Relaxed structures from a DFT study of these cases:
- MoOF4 adsorbed on a full inhibitor layer of butanethiol (bound by BuSH → C4H9S* + ½ H2; 6.1 per nm²) on bare W(110)
- the reaction MoOF4 → MoOF3* + F* at a full inhibitor layer of butanethiol (bound by BuSH → C4H9S* + ½ H2; 6.1 per nm²) on bare W(110)
- the reaction MoOF4 → MoF4* + O* at a full inhibitor layer of butanethiol (bound by BuSH → C4H9S* + ½ H2; 6.1 per nm²) on bare W(110)
- the reaction [C4H9S]* + MoOF4 → F* + [C4H9S]MoOF3* at a full inhibitor layer of butanethiol (bound by BuSH → C4H9S* + ½ H2; 6.1 per nm²) on bare W(110)
- MoOF4 adsorbed on a full inhibitor layer of butanethiol (bound by BuSH → C4H9S* + ½ H2; 6.1 per nm²), less one molecule per cell, on bare W(110)
- the reaction MoOF4 → MoF4* + O* at a full inhibitor layer of butanethiol (bound by BuSH → C4H9S* + ½ H2; 6.1 per nm²), less one molecule per cell, on bare W(110)
- the reaction MoOF4 → MoOF4* (between the inhibitors) at a full inhibitor layer of butanethiol (bound by BuSH → C4H9S* + ½ H2; 6.1 per nm²), less one molecule per cell, on bare W(110)

They can include metastable forms and reference structures, such as a clean host or a free molecule. Learned potentials proposed many of the starting structures, and made any amorphous part.

A slab (C36F4H81MoOS9W84), relaxed in r2SCAN+rVV10 with the first 42 atoms held:
216
Lattice="12.9382 0 0 -5.9863 11.47 0 0 0 32.5" pbc="T T F"
W 3.862 0.273 6
W 11.586 0.819 6
W 6.373 1.365 6
W 1.159 1.912 6
W 8.883 2.458 6
W 3.669 3.004 6
W -1.545 3.55 6
W 6.179 4.096 6
W 0.965 4.643 6
W 8.69 5.189 6
W 3.476 5.735 6
W -1.738 6.281 6
W 5.986 6.827 6
W 0.772 7.374 6
W 8.497 7.92 6
W 3.283 8.466 6
W -1.931 9.012 6
W 5.793 9.558 6
W 0.579 10.104 6
W -4.635 10.651 6
W 3.09 11.197 6
W 0 0 8.235
W 7.724 0.546 8.235
W 2.51 1.092 8.235
W 10.235 1.639 8.235
W 5.021 2.185 8.235
W -0.193 2.731 8.235
W 7.531 3.277 8.235
W 2.317 3.823 8.235
W 10.042 4.37 8.235
W 4.828 4.916 8.235
W -0.386 5.462 8.235
W 7.338 6.008 8.235
W 2.124 6.554 8.235
W -3.09 7.101 8.235
W 4.635 7.647 8.235
W -0.579 8.193 8.235
W 7.145 8.739 8.235
W 1.931 9.285 8.235
W -3.283 9.832 8.235
W 4.441 10.378 8.235
W -0.772 10.924 8.235
W 3.857 0.275 10.446
W 8.878 2.467 10.448
W 3.683 2.996 10.443
W -4.624 10.652 10.445
W 11.588 0.819 10.484
W 6.384 1.352 10.451
W 1.163 1.914 10.498
W -1.543 3.557 10.501
W 6.17 4.102 10.456
W 0.969 4.638 10.492
W 8.691 5.186 10.456
W 3.47 5.738 10.507
W -1.75 6.288 10.453
W 5.988 6.831 10.477
W 0.752 7.36 10.484
W 8.489 7.92 10.454
W 3.275 8.447 10.471
W -1.925 9.01 10.451
W 5.791 9.562 10.497
W 0.578 10.097 10.464
W 3.104 11.205 10.492
W 7.713 0.549 12.617
W 2.52 1.096 12.623
W 5.022 2.163 12.632
W -0.201 2.711 12.622
W 7.523 3.266 12.625
W 10.037 4.369 12.627
W 4.854 4.898 12.621
W -3.1 7.098 12.623
W -0.593 8.204 12.636
W 7.161 8.744 12.611
W -3.277 9.821 12.629
W 4.392 10.29 12.635
W -0.79 10.924 12.64
W 7.338 5.994 12.657
W 2.115 6.606 12.677
W 1.889 9.287 12.664
W 10.196 1.641 12.767
W 2.358 3.776 12.751
W -0.435 5.481 12.781
W 4.637 7.611 12.809
W -5.956 11.435 12.761
S 11.249 0.242 14.429
S 0.678 4.126 14.449
S 9.052 3.066 14.511
S 4.228 3.434 14.531
S -1.563 6.888 14.516
S 6.574 7.362 14.524
S 0.791 10.621 14.474
S -4.143 11.099 14.511
S 3.319 6.811 14.759
H 6.916 1.208 15.732
H 2.465 8.9 15.69
H 3.668 0.559 15.765
H 6.176 4.056 15.774
H 9.043 5.085 15.813
H 8.433 8.138 15.835
H -1.424 8.889 15.842
C 7.266 0.194 15.952
H 8.359 0.191 15.962
C 2.6 0.495 15.991
H 2.19 1.509 15.994
C 5.113 4.133 16.021
C 9.509 4.112 15.997
H 10.595 4.237 15.962
C -1.037 7.88 16.015
H 0.057 7.919 15.983
C 3.209 8.169 16.014
C 7.354 8.154 16.02
H 4.188 8.656 15.985
H 7.02 9.194 16.015
C 11.655 0.84 16.14
H -0.198 0.951 16.125
H 4.832 5.187 16.066
H 11.204 1.832 16.182
C 1.057 4.663 16.198
H 2.147 4.707 16.229
H 0.674 5.683 16.242
H 5.092 2.346 17.213
H 0.853 2.767 17.196
H 7.944 3.328 17.235
H -0.607 3.74 17.21
H 7.303 6.383 17.235
H -2.664 7.207 17.243
H -3.227 10.211 17.22
H 5.649 10.429 17.188
H -0.409 11.141 17.172
C 0.686 11.099 17.226
H 4.119 11.282 17.225
C 4.73 3.38 17.277
C 9.031 3.459 17.279
C 0.485 3.794 17.294
C -1.569 7.259 17.291
H 5.854 7.36 17.337
C 6.948 7.42 17.282
H 0.944 10.038 17.313
C -3.683 11.208 17.27
C 5.203 11.426 17.274
H 9.448 2.448 17.361
H 3.638 3.312 17.354
H -1.223 6.222 17.374
C 2.92 7.599 17.394
H -4.763 11.037 17.358
H 3.485 6.669 17.54
H 1.863 7.317 17.474
H 2.771 9.528 18.341
H 3.881 0.632 18.43
H 6.864 1.427 18.394
H 6.36 4.187 18.431
H 4.353 8.797 18.438
C 7.16 0.375 18.466
H 8.257 0.38 18.472
C 2.799 0.478 18.509
H 2.362 1.484 18.526
C 5.278 4.049 18.535
C 9.41 4.268 18.517
H 10.492 4.439 18.515
H 8.953 5.262 18.455
C -1.141 8.038 18.533
C 7.479 8.098 18.542
H 8.574 8.15 18.492
C 3.283 8.574 18.508
H -1.505 9.069 18.455
C 11.579 0.599 18.605
H -0.272 0.729 18.628
H 11.165 1.612 18.639
H 4.858 5.057 18.626
H -0.047 8.11 18.55
H 7.138 9.14 18.555
C 0.872 4.351 18.666
H 0.541 5.394 18.736
H 1.964 4.389 18.752
H 5.33 2.225 19.723
H 0.678 2.527 19.829
C 4.973 3.254 19.795
H -0.794 3.499 19.771
C 0.297 3.551 19.826
C 9.002 3.587 19.817
H 7.379 6.358 19.844
H -2.722 7.33 19.847
C -1.631 7.405 19.828
C 7.038 7.397 19.818
H -3.058 10.235 19.84
C -3.515 11.228 19.81
H -0.434 11.218 19.788
C 0.659 11.238 19.764
C 5.143 11.293 19.834
H 9.477 2.607 19.915
H 7.922 3.432 19.866
H -1.23 6.395 19.95
H 5.949 7.375 19.907
C 2.962 8.034 19.892
H 1.008 10.209 19.88
H 5.58 10.291 19.861
H -4.594 11.093 19.925
H 4.057 11.176 19.857
H 3.896 3.207 19.977
H 1.896 7.812 19.997
H 3.497 7.105 20.09
H 6.983 0.336 20.633
H 2.827 0.322 20.675
H 11.429 0.339 20.748
H 5.467 3.698 20.661
H 9.289 4.183 20.685
H 7.429 7.894 20.707
H -1.322 7.989 20.696
H 3.234 8.745 20.675
H 0.574 4.002 20.776
F 2.597 5.17 21.142
F 4.93 5.867 21.848
F 2.874 2.958 22.357
Mo 3.705 4.632 22.581
F 5.218 3.668 23.123
O 3.065 5.324 23.943

A slab (C36F4H81MoOS9W84), relaxed in r2SCAN+rVV10 with the first 42 atoms held:
216
Lattice="12.9382 0 0 -5.9863 11.47 0 0 0 32.5" pbc="T T F"
W 3.862 0.273 6
W 11.586 0.819 6
W 6.373 1.365 6
W 1.159 1.912 6
W 8.883 2.458 6
W 3.669 3.004 6
W -1.545 3.55 6
W 6.179 4.096 6
W 0.965 4.643 6
W 8.69 5.189 6
W 3.476 5.735 6
W -1.738 6.281 6
W 5.986 6.827 6
W 0.772 7.374 6
W 8.497 7.92 6
W 3.283 8.466 6
W -1.931 9.012 6
W 5.793 9.558 6
W 0.579 10.104 6
W -4.635 10.651 6
W 3.09 11.197 6
W 0 0 8.235
W 7.724 0.546 8.235
W 2.51 1.092 8.235
W 10.235 1.639 8.235
W 5.021 2.185 8.235
W -0.193 2.731 8.235
W 7.531 3.277 8.235
W 2.317 3.823 8.235
W 10.042 4.37 8.235
W 4.828 4.916 8.235
W -0.386 5.462 8.235
W 7.338 6.008 8.235
W 2.124 6.554 8.235
W -3.09 7.101 8.235
W 4.635 7.647 8.235
W -0.579 8.193 8.235
W 7.145 8.739 8.235
W 1.931 9.285 8.235
W -3.283 9.832 8.235
W 4.441 10.378 8.235
W -0.772 10.924 8.235
W 3.857 0.275 10.445
W 8.879 2.466 10.449
W 3.684 2.998 10.442
W -4.624 10.651 10.445
W 11.587 0.818 10.483
W 6.384 1.352 10.451
W 1.163 1.914 10.496
W -1.544 3.556 10.501
W 6.171 4.102 10.455
W 0.969 4.638 10.492
W 8.691 5.185 10.457
W 3.469 5.738 10.507
W -1.75 6.288 10.453
W 5.988 6.831 10.477
W 0.752 7.36 10.485
W 8.488 7.92 10.453
W 3.276 8.447 10.471
W -1.925 9.01 10.452
W 5.792 9.561 10.498
W 0.578 10.098 10.464
W 3.103 11.204 10.492
W 7.713 0.547 12.62
W 2.521 1.098 12.617
W 5.022 2.163 12.631
W -0.2 2.707 12.621
W 7.523 3.266 12.626
W 10.037 4.369 12.627
W 4.856 4.904 12.619
W -3.101 7.097 12.623
W -0.594 8.203 12.637
W 7.158 8.739 12.612
W -3.277 9.821 12.627
W 4.394 10.288 12.636
W -0.789 10.925 12.639
W 7.339 5.995 12.66
W 2.117 6.606 12.679
W 1.89 9.287 12.664
W 10.198 1.64 12.77
W 2.356 3.778 12.752
W -0.433 5.478 12.784
W 4.635 7.611 12.812
W -5.955 11.43 12.759
S 11.25 0.232 14.426
S 9.054 3.065 14.509
S 4.228 3.451 14.515
S 0.671 4.111 14.452
S -1.568 6.885 14.513
S 6.574 7.353 14.541
S 0.788 10.613 14.472
S -4.138 11.116 14.503
S 3.315 6.81 14.768
H 3.648 0.646 15.74
H 6.919 1.184 15.746
H 2.517 8.944 15.65
H 6.157 4.097 15.767
H 8.472 8.152 15.788
H 10.549 4.334 15.937
H 8.918 5.031 15.864
H -1.484 8.872 15.852
H 7.09 9.253 15.929
C 7.253 0.165 15.966
H 8.346 0.15 15.991
C 2.587 0.534 15.979
H 2.131 1.528 15.995
C 5.096 4.089 16.04
C 9.483 4.104 16.007
C -1.061 7.876 16.016
H 0.029 7.951 15.976
C 3.189 8.168 16.022
C 7.396 8.206 15.983
H -0.157 0.804 16.134
C 11.691 0.779 16.145
H 4.196 8.593 16.061
H 11.322 1.804 16.193
C 1.069 4.604 16.21
H 4.751 5.117 16.168
H 0.797 5.66 16.246
H 2.157 4.531 16.263
H 5.112 2.172 16.979
H 0.648 2.741 17.207
H 8.07 3.053 17.226
C 4.795 3.193 17.221
H -0.7 3.866 17.196
H -2.654 7.107 17.233
H -3.129 10.255 17.188
H 5.529 10.362 17.167
H -0.446 11.11 17.154
C 0.649 11.071 17.23
C -3.65 11.218 17.249
H 4.081 11.347 17.238
C 9.113 3.38 17.286
C 0.389 3.802 17.296
H 7.298 6.503 17.292
C -1.565 7.225 17.288
C 6.989 7.556 17.291
H 0.908 10.011 17.324
H -4.716 10.972 17.321
C 5.174 11.393 17.272
H 9.704 2.463 17.383
H 3.712 3.144 17.389
H -1.156 6.212 17.373
H 1.692 7.449 17.402
C 2.775 7.614 17.378
H 5.895 7.551 17.365
H 3.228 6.628 17.53
H 6.55 3.772 18.323
H 6.812 1.409 18.378
H 5.093 5.794 18.403
H -4.27 8.321 18.399
H -1.609 9.039 18.445
H 2.762 9.526 18.374
C 7.095 0.358 18.474
H 8.191 0.35 18.513
C 2.761 0.499 18.509
H 3.827 0.741 18.453
C 5.478 3.652 18.506
C 9.321 4.25 18.525
H 10.348 4.63 18.525
H 8.679 5.136 18.452
C -1.193 8.029 18.531
C 7.577 8.283 18.497
C 3.183 8.527 18.53
H 4.271 8.659 18.499
H 7.245 9.326 18.474
H -0.223 0.546 18.619
C 11.62 0.51 18.607
H 2.247 1.466 18.551
H -0.106 8.161 18.562
H 11.295 1.554 18.663
C 0.818 4.319 18.672
H 0.624 5.398 18.729
H 1.9 4.203 18.778
C 4.925 4.948 19.072
H 3.848 4.875 19.24
H 5.375 2.865 19.257
H -0.957 3.674 19.749
C 9.045 3.514 19.83
C 0.131 3.608 19.828
H -2.75 7.238 19.824
C -1.665 7.376 19.822
C 7.197 7.661 19.832
H -3.004 10.222 19.787
H 5.492 10.193 19.839
C -3.51 11.191 19.787
C 5.133 11.225 19.83
H -0.55 11.264 19.756
C 0.543 11.26 19.768
H 0.406 2.551 19.855
H 9.679 2.628 19.924
H 8.007 3.183 19.898
H 7.533 6.623 19.902
C 2.774 7.99 19.894
H 0.869 10.228 19.922
H -4.58 10.998 19.904
H 4.041 11.195 19.859
H 5.411 5.202 20.018
H -1.207 6.392 19.956
H 6.114 7.66 19.979
H 1.692 7.845 19.959
H 3.235 7.024 20.101
H 6.846 0.38 20.63
F 3.167 2.766 20.579
H 11.464 0.234 20.748
H 2.811 0.281 20.659
H 9.243 4.153 20.692
H -1.404 7.982 20.691
H 7.644 8.21 20.663
H 3.064 8.673 20.695
H 0.435 4.049 20.777
F 2.533 5.066 21.459
F 5.473 2.962 21.645
Mo 3.829 3.811 22.02
F 4.865 5.307 22.476
O 3.254 3.135 23.42

A slab (C36F4H81MoOS9W84, net moment 0.6 μB), relaxed in r2SCAN+rVV10 with the first 42 atoms held:
216
Lattice="12.9382 0 0 -5.9863 11.47 0 0 0 32.5" pbc="T T F"
W 3.862 0.273 6
W 11.586 0.819 6
W 6.373 1.365 6
W 1.159 1.912 6
W 8.883 2.458 6
W 3.669 3.004 6
W -1.545 3.55 6
W 6.179 4.096 6
W 0.965 4.643 6
W 8.69 5.189 6
W 3.476 5.735 6
W -1.738 6.281 6
W 5.986 6.827 6
W 0.772 7.374 6
W 8.497 7.92 6
W 3.283 8.466 6
W -1.931 9.012 6
W 5.793 9.558 6
W 0.579 10.104 6
W -4.635 10.651 6
W 3.09 11.197 6
W 0 0 8.235
W 7.724 0.546 8.235
W 2.51 1.092 8.235
W 10.235 1.639 8.235
W 5.021 2.185 8.235
W -0.193 2.731 8.235
W 7.531 3.277 8.235
W 2.317 3.823 8.235
W 10.042 4.37 8.235
W 4.828 4.916 8.235
W -0.386 5.462 8.235
W 7.338 6.008 8.235
W 2.124 6.554 8.235
W -3.09 7.101 8.235
W 4.635 7.647 8.235
W -0.579 8.193 8.235
W 7.145 8.739 8.235
W 1.931 9.285 8.235
W -3.283 9.832 8.235
W 4.441 10.378 8.235
W -0.772 10.924 8.235
W 3.857 0.275 10.446
W 8.878 2.466 10.447
W 3.684 2.996 10.443
W -4.623 10.651 10.445
W 11.588 0.819 10.484
W 6.383 1.352 10.451
W 1.163 1.914 10.499
W -1.543 3.557 10.502
W 6.169 4.102 10.455
W 0.969 4.638 10.491
W 8.691 5.185 10.456
W 3.469 5.738 10.508
W -1.75 6.288 10.453
W 5.988 6.831 10.478
W 0.752 7.36 10.485
W 8.488 7.919 10.453
W 3.276 8.447 10.47
W -1.925 9.01 10.451
W 5.791 9.562 10.498
W 0.578 10.097 10.464
W 3.104 11.204 10.492
W 7.712 0.547 12.619
W 2.521 1.095 12.623
W 5.022 2.162 12.632
W -0.2 2.711 12.624
W 7.521 3.267 12.624
W 10.036 4.369 12.627
W 4.854 4.899 12.62
W -3.1 7.097 12.623
W -0.593 8.204 12.638
W 7.161 8.744 12.611
W -3.276 9.821 12.628
W 4.393 10.292 12.636
W -0.79 10.925 12.639
W 7.338 5.994 12.658
W 2.115 6.605 12.677
W 1.891 9.287 12.664
W 10.196 1.641 12.766
W 2.36 3.775 12.753
W -0.435 5.48 12.782
W 4.638 7.611 12.811
W -5.953 11.432 12.761
S 11.254 0.249 14.428
S 9.049 3.062 14.507
S 4.223 3.435 14.528
S 0.679 4.129 14.451
S -1.562 6.889 14.514
S 6.574 7.363 14.523
S 0.787 10.612 14.472
S -4.144 11.098 14.51
S 3.315 6.816 14.76
H 6.93 1.191 15.739
H 2.46 8.903 15.691
H 3.656 0.573 15.768
H 6.156 4.092 15.772
H 9.023 5.068 15.823
H 8.427 8.133 15.842
H -1.429 8.873 15.86
C 7.263 0.172 15.958
H 8.357 0.152 15.977
C 2.588 0.497 15.993
H 2.166 1.506 15.998
C 5.092 4.141 16.024
C 9.494 4.096 16.003
H 10.579 4.228 15.975
C -1.043 7.863 16.027
H 0.05 7.9 16.001
C 3.209 8.176 16.013
C 7.348 8.151 16.024
H 4.186 8.668 15.974
H 7.016 9.192 16.018
C 11.665 0.853 16.136
H -0.188 0.961 16.117
H 4.785 5.188 16.076
H 11.218 1.847 16.175
C 1.059 4.662 16.2
H 2.149 4.688 16.236
H 0.691 5.687 16.241
H 5.113 2.346 17.203
H 0.823 2.77 17.202
H 7.927 3.293 17.227
H -0.623 3.764 17.205
H 7.288 6.379 17.238
H -2.679 7.184 17.242
H -3.212 10.216 17.225
H 5.653 10.445 17.187
H -0.428 11.143 17.167
C 0.666 11.082 17.227
H 4.128 11.307 17.229
C 4.731 3.372 17.275
C 9.012 3.432 17.278
C 0.469 3.803 17.294
C -1.584 7.229 17.294
H 5.843 7.363 17.339
C 6.937 7.418 17.285
H 0.905 10.015 17.311
C -3.687 11.205 17.272
C 5.213 11.444 17.272
H 9.437 2.424 17.358
H 3.641 3.283 17.36
H -1.243 6.19 17.365
C 2.933 7.614 17.398
H -4.763 11.015 17.357
H 1.879 7.324 17.487
H 3.507 6.692 17.552
H 2.772 9.555 18.316
H 3.856 0.664 18.435
H 6.871 1.402 18.401
H 6.354 4.206 18.42
H 4.361 8.837 18.421
C 7.148 0.344 18.471
H 8.244 0.329 18.482
C 2.777 0.489 18.511
H 2.319 1.485 18.524
C 5.276 4.045 18.532
C 9.378 4.239 18.521
H 10.458 4.425 18.522
H 8.908 5.227 18.462
C -1.154 7.991 18.545
C 7.47 8.094 18.545
H 8.564 8.144 18.496
C 3.292 8.607 18.498
H -1.508 9.026 18.478
C 11.598 0.616 18.601
H -0.252 0.741 18.621
H 11.189 1.632 18.636
H 4.836 5.044 18.633
H -0.059 8.052 18.569
H 7.131 9.137 18.559
C 0.861 4.361 18.664
H 0.546 5.409 18.728
H 1.952 4.383 18.755
H 5.375 2.218 19.711
H 0.648 2.55 19.845
C 4.995 3.238 19.789
H -0.818 3.531 19.769
C 8.976 3.547 19.817
C 0.272 3.576 19.827
H 7.366 6.353 19.847
H -2.747 7.283 19.845
C -1.655 7.347 19.831
C 7.026 7.392 19.821
C -3.526 11.236 19.813
H -0.464 11.218 19.785
C 0.629 11.212 19.764
C 5.161 11.313 19.832
H 9.466 2.574 19.912
H 7.898 3.376 19.862
H -1.263 6.333 19.943
H 5.938 7.371 19.91
C 2.979 8.089 19.892
H 0.954 10.175 19.874
H -3.043 10.256 19.851
H 5.593 10.31 19.859
H -4.602 11.073 19.921
H 4.074 11.202 19.856
H 3.92 3.164 19.975
H 1.919 7.844 19.998
H 3.533 7.176 20.112
H 6.964 0.297 20.636
H 2.795 0.345 20.676
H 11.45 0.359 20.744
H 5.479 3.69 20.657
H 9.251 4.144 20.688
H -1.344 7.918 20.707
H 7.417 7.888 20.711
H 3.231 8.823 20.66
H 0.551 4.034 20.774
F 2.594 5.211 21.019
F 4.92 5.819 21.834
F 2.737 2.974 22.211
Mo 3.617 4.62 22.512
F 5.076 3.584 23.088
O 2.94 5.315 23.856

A slab (C36H81S9W84), relaxed in r2SCAN+rVV10 with the first 42 atoms held:
210
Lattice="12.9382 0 0 -5.9863 11.47 0 0 0 27.5" pbc="T T F"
W 3.862 0.273 6
W 11.586 0.819 6
W 6.373 1.365 6
W 1.159 1.912 6
W 8.883 2.458 6
W 3.669 3.004 6
W -1.545 3.55 6
W 6.179 4.096 6
W 0.965 4.643 6
W 8.69 5.189 6
W 3.476 5.735 6
W -1.738 6.281 6
W 5.986 6.827 6
W 0.772 7.374 6
W 8.497 7.92 6
W 3.283 8.466 6
W -1.931 9.012 6
W 5.793 9.558 6
W 0.579 10.104 6
W -4.635 10.651 6
W 3.09 11.197 6
W 0 0 8.235
W 7.724 0.546 8.235
W 2.51 1.092 8.235
W 10.235 1.639 8.235
W 5.021 2.185 8.235
W -0.193 2.731 8.235
W 7.531 3.277 8.235
W 2.317 3.823 8.235
W 10.042 4.37 8.235
W 4.828 4.916 8.235
W -0.386 5.462 8.235
W 7.338 6.008 8.235
W 2.124 6.554 8.235
W -3.09 7.101 8.235
W 4.635 7.647 8.235
W -0.579 8.193 8.235
W 7.145 8.739 8.235
W 1.931 9.285 8.235
W -3.283 9.832 8.235
W 4.441 10.378 8.235
W -0.772 10.924 8.235
W 8.867 2.476 10.441
W -4.616 10.639 10.449
W 3.861 0.275 10.463
W 11.589 0.82 10.462
W 6.378 1.364 10.463
W 1.155 1.909 10.476
W 3.689 3.002 10.462
W -1.523 3.558 10.485
W 6.17 4.101 10.49
W 0.968 4.624 10.481
W 8.686 5.19 10.465
W 3.47 5.729 10.487
W -1.748 6.285 10.46
W 5.99 6.821 10.491
W 0.754 7.359 10.475
W 8.489 7.921 10.47
W 3.285 8.457 10.464
W -1.926 9.009 10.46
W 5.793 9.57 10.463
W 0.577 10.099 10.467
W 3.088 11.193 10.469
W 7.73 0.582 12.632
W 10.178 1.626 12.608
W 2.286 3.769 12.625
W 10.007 4.378 12.64
W -3.072 7.139 12.624
W 4.622 7.694 12.643
W -0.579 8.193 12.637
W -0.767 10.923 12.634
W 6.959 11.428 12.606
W 2.525 1.096 12.664
W 5.019 2.193 12.677
W -0.262 2.671 12.715
W 7.55 3.264 12.691
W 4.806 4.91 12.738
W 7.312 6.034 12.68
W 2.123 6.592 12.667
W 7.145 8.744 12.69
W 1.925 9.29 12.657
W -3.273 9.849 12.671
W 4.429 10.354 12.673
W -0.405 5.461 12.77
S 11.392 0.51 14.362
S 0.71 4.052 14.418
S -1.475 6.834 14.528
S 0.864 10.563 14.457
S 3.588 6.574 14.584
S 4.469 3.377 14.721
S 8.691 4.293 14.652
S 6.938 7.38 14.716
S -3.767 11.184 14.692
H 4.458 0.086 15.609
H 10.297 2.834 15.665
H 8.556 0.135 15.79
H 6.609 3.173 15.849
H 0.438 7.581 15.785
H -0.848 8.798 15.791
C 7.479 0.037 15.945
H 7.01 1.023 15.882
H 8.963 6.785 15.899
C -0.632 7.739 15.95
H 4.652 8.241 15.926
H -4.25 8.546 15.943
H 2.887 8.484 15.869
C 3.447 0.163 16.017
C 9.342 3.218 16.022
H 5.956 4.811 15.982
C 3.683 7.75 16.023
C 5.71 3.749 16.064
C 8.217 7.566 16.052
C 11.503 0.55 16.23
H 3.245 1.218 16.218
H 8.662 2.379 16.185
C 0.469 4.373 16.212
H 6.871 10.371 16.155
H -0.615 4.333 16.348
H 0.803 5.405 16.341
H 12.157 1.404 16.425
H 10.501 0.79 16.589
H 5.286 9.977 16.811
C 6.072 10.738 16.809
H 2.273 3.455 16.92
H 0.865 2.417 17.036
H 10.174 4.9 17.058
C 1.205 3.451 17.159
H -2.241 9.832 17.176
H 1.56 9.772 17.202
C 1.15 10.787 17.23
C 9.488 4.071 17.266
H 4.33 6.199 17.348
C 3.57 6.99 17.328
C -1.106 7.257 17.308
H -3.833 10.533 17.329
H 0.064 10.677 17.295
C -2.77 10.788 17.262
H 4.874 2.328 17.438
C 5.135 3.392 17.423
H -1.027 6.169 17.374
H 6.961 6.44 17.369
H 2.598 6.483 17.381
C 7.483 7.405 17.374
H -2.165 7.497 17.427
H 6.695 8.163 17.438
H 8.525 4.537 17.5
H 4.201 3.942 17.59
H 0.442 0.244 18.192
C 6.619 10.938 18.224
H 10.983 2.889 18.258
H 0.764 7.726 18.27
H 8.75 0.152 18.369
H 7.051 3.183 18.374
H -0.458 8.961 18.448
C 3.619 0.042 18.543
C 7.661 0.056 18.456
H 4.69 0.274 18.519
H 7.264 1.077 18.45
C 9.978 3.275 18.469
C -0.307 7.88 18.451
C 3.755 7.888 18.546
H 4.762 8.316 18.517
H 3.064 8.736 18.484
H 7.128 10.021 18.533
H 3.109 1.009 18.559
H 9.341 2.393 18.6
C 6.101 3.691 18.566
C 0.967 3.925 18.594
H 6.331 4.762 18.572
H 9.105 6.678 18.582
C 8.371 7.489 18.61
H -3.994 8.423 18.585
H 1.39 4.931 18.703
H -0.112 4.035 18.757
H 11.082 0.791 19.044
H 4.786 10.547 19.32
C 5.572 11.306 19.268
H 2.626 2.899 19.538
H 1.104 2.01 19.604
H -2.324 4.98 19.648
C 1.547 3.008 19.659
C 9.989 4.09 19.753
C -0.679 7.32 19.817
H -2.195 9.774 19.839
H 1.72 9.837 19.827
C -2.701 10.742 19.813
C 1.328 10.856 19.78
H 5.33 2.206 19.95
C 5.566 3.274 19.93
H -0.424 6.26 19.892
H 4.241 6.297 19.932
H 2.535 6.753 19.937
C 3.553 7.145 19.859
C 7.578 7.41 19.908
H -3.776 10.552 19.882
H 0.246 10.795 19.924
H 8.98 4.429 20.004
H 7.013 6.475 19.966
H -1.752 7.416 20.004
H 6.857 8.229 19.984
H 4.651 3.817 20.177
H 6.021 11.387 20.261
H 10.37 3.511 20.598
H -0.152 7.846 20.616
H 1.744 11.412 20.623
H 1.362 3.4 20.661
H 6.293 3.469 20.722
H 3.729 7.791 20.721
H -2.403 11.297 20.706
H 8.231 7.458 20.782
